Simulation summary

Pd2PtZnAl2 in Pmc21 / r2SCAN / mean atomic volume: 14.2 Å3/atom
Na2ZnPbSn4 in Cc / r2SCAN / decomposition energy ΔE_d (compound minus competing phases): 20 meV atom⁻¹
orthorhombic antimony triselenide in Pnma, no. 62 / r2SCAN+rVV10 / net magnetic moment μ: 0.00 μ_B/atom
Al2Te5 in I4/m / r2SCAN+rVV10 / shear modulus: 21 GPa / tensile modulus: 48 GPa
Li2Y2MgHfZr3N8 in P3m1 / PBEsol / electrical resistivity at 300 K: 30.5 μΩ·cm
PbSn7O16 in Cmmm / HSE06 / calculated electronic band gap: 2.35 eV
BaSiI in I4_1/a, no. 88 / r2SCAN / net magnetic moment μ: 0.00 μ_B/atom
Cs3Au7In10 in P-3m1 / r2SCAN / net magnetic moment μ: 0.00 μ_B/atom
Ni4SiP7 in R3, no. 146, (10-11) face, spin polarization neglected / r2SCAN / surface energy per unit area: 1.09 J m⁻²
Y2GeO5 in Pnma / r2SCAN / net magnetic moment μ: 0.00 μ_B/atom
GaAs3 in R3m, (01-18) surface / r2SCAN+rVV10 (remark: perhaps lowered by a distortion) / surface energy per unit area: 0.41 J m⁻²
InSnTaO6 in P321, no. 150, (10-12) face / r2SCAN / surface energy per unit area: 1.34 J m⁻²
K5O in Pmmn, no. 59 / r2SCAN, for the best-conducting or the mean polarisation / lowest plasmon energy for the electric field along the most conductive direction or averaged over directions: 2.93 eV
MgSb2O4 in P4_2/mbc, no. 135, temperature: 300, mass of: Mg, mass: 65.4 / Boltzmann equation in r2SCAN, with Mg's mass set to 65.4 / relative coherence contribution to the lattice thermal conductivity at room temperature (BTE, r2SCAN, one element's mass changed): 8.16 % / four-phonon scattering fraction for heat-carrying modes at room temperature from the Boltzmann transport equation with r2SCAN and an altered atomic mass for one element: 18.6 % / phonon mean free path at 50% cumulative lattice thermal conductivity at room temperature (BTE, r2SCAN, one element's mass changed): 30.7 nm / r2SCAN phonon thermal conductivity in the a direction at room temperature from Boltzmann transport theory with one element's mass artificially altered: 3.40 W m-1 K-1 / κ_l,b (300 K, BTE, r2SCAN, mass substitution on one element): 3.40 W m-1 K-1 / c-axis lattice thermal conductivity at room temperature from the Boltzmann transport equation in r2SCAN with the atomic mass of one element altered: 5.43 W m-1 K-1
Li2CuVS4 in P-42m, temperature: 300 / Boltzmann equation in PET-MAD, on a structure that the potential relaxed and DFT didn't / coherence (tunnelling) conductivity normalised to total κ_L at room temperature (BTE, MLIP force constants): 1.68 % / fraction of the scattering of heat-carrying phonons arising from four-phonon (4ph) processes at room temperature in a Boltzmann transport calculation with a machine learning interatomic potential (MLIP): 21.6 % / phonon mean free path at 50% cumulative lattice thermal conductivity at room temperature (BTE, machine-learning potential): 32.4 nm / a-axis lattice thermal conductivity at room temperature (BTE, machine-learned potential): 3.20 W m-1 K-1 / lattice thermal conductivity along the b axis at room temperature from the Boltzmann transport equation with a machine-learning potential: 3.20 W m-1 K-1 / κ_L along c at room temperature (MLIP-BTE): 9.98 W m-1 K-1
La4BiPdSe3 in R3m, no. 160 / r2SCAN+rVV10 / mass per unit volume: 7.07 g/cm3 / decomposition energy ΔE_d (compound minus competing phases): 180 meV atom⁻¹ / cohesive energy E_c: 5.26 eV per atom / N(E_F): 0.47 per eV per atom
HoLuF6 in Fm-3m, no. 225 / r2SCAN0 / static relative permittivity: 5.6
CsSnBi in Pnma, no. 62 / r2SCAN / mean atomic volume: 48.2 Å3/atom
MoO2F in P4/mmm, no. 123 / r2SCAN+rVV10 / b-axis plasma frequency: 5.49 eV / plasma frequency for light polarized along c: 0.22 eV / maximum directional plasma frequency ω_p,max: 5.49 eV
Cs2LiScF6 in Fm-3m, no. 225, (111) face / r2SCAN / valence band maximum below the vacuum level: 7.16 eV
Y3ZrO6 in R-3 / r2SCAN+rVV10 / enthalpy of formation: -3.73 eV per atom
AlSi4C4N in Pmc2_1, no. 26 / r2SCAN+rVV10 / phonon mean free path at 50% cumulative lattice thermal conductivity at room temperature (BTE, r2SCAN): 515.2 nm / directionally averaged lattice thermal conductivity κ_l at room temperature for a monoisotopic composition (Peierls–Boltzmann equation, r2SCAN): 301.48 W m-1 K-1 / four-phonon contribution to the total scattering rate of heat-carrying phonons at room temperature (BTE, r2SCAN): 1.4 %
LuSc6Se8 in Fm-3m, no. 225 / r2SCAN / minimum plasma energy over polarizations: 4.23 eV / intermediate principal plasma energy normalized to the largest: 1 / solar absorptance of a flat surface: 51 % / visible light transmittance of a film 10 nm thick: 91 % / −ε′/ε″ (633 nm): 0.00 / R(633 nm): 14 %
Cu21OTe16 in Pm, no. 6 / r2SCAN / shear modulus: 20 GPa / tensile modulus: 52 GPa
Hf2TeSe in P-6m2, element: Te / r2SCAN+rVV10, harmonic / RMS displacement of Te along one axis at 298 K (r2SCAN+rVV10): 0.062 angstrom
CrB3 in R-3m, no. 166 / r2SCAN / K_0: 294 GPa
lithium zinc bromide in Pnma, no. 62 / DD-r2SCANH with spin-orbit coupling / calculated electronic band gap: 6.68 eV
ZnGa2SnAs4 in I-42m / r2SCAN+rVV10 / shear modulus: 41 GPa / tensile modulus: 103 GPa
CeSn7O16 in Fmmm, no. 69 / HSE06 / net magnetic moment μ: 0.00 μ_B/atom
ScHf2ZrOs4 in I4/mmm, no. 139 / r2SCAN / K_0: 221 GPa
BaAl2Ge2 in Pnma, no. 62, temperature: 300 / Boltzmann equation in PET-MAD, on a structure that the potential relaxed and DFT didn't / coherence (tunnelling) conductivity normalised to total κ_L at room temperature (BTE, MLIP force constants): 2.74 % / fraction of the scattering of heat-carrying phonons arising from four-phonon (4ph) processes at room temperature in a Boltzmann transport calculation with a machine learning interatomic potential (MLIP): 7.7 % / phonon mean free path at 50% cumulative lattice thermal conductivity at room temperature (BTE, machine-learning potential): 28.8 nm / a-axis lattice thermal conductivity at room temperature (BTE, machine-learned potential): 3.31 W m-1 K-1 / lattice thermal conductivity along the b axis at room temperature from the Boltzmann transport equation with a machine-learning potential: 6.50 W m-1 K-1 / κ_L along c at room temperature (MLIP-BTE): 2.94 W m-1 K-1
Y3Al3O8(CO3) in P6_3/mcm, no. 193, spin polarization neglected / r2SCAN / calculated smallest direct gap: 4.22 eV